{"formula": "hexagonal Sc2TlRbSe4", "sg": "P-6m2", "xc": "GAM", "hole effective mass (harmonic mean over directions) [m_e]": 0.585, "G_Hill [GPa]": 20.40, "E_Hill [GPa]": 51.60, "elastic modulus C11 [GPa]": 65.59, "elastic modulus C12 [GPa]": 22.94}
{"formula": "tetragonal Al2Mo2Ti", "sg": "P4/mbm", "xc": "r²SCAN+SOC", "calculated bandgap energy [eV]": 0.0}
{"formula": "HfZrTaS6", "sg": "P3m1", "xc": "r²SCAN+D3(BJ)", "E_f [eV per atom]": -1.6}
{"formula": "LaNbB4", "sg": "P6/mmm", "xc": "GGA-PBEsol", "bulk elastic modulus [GPa]": 206}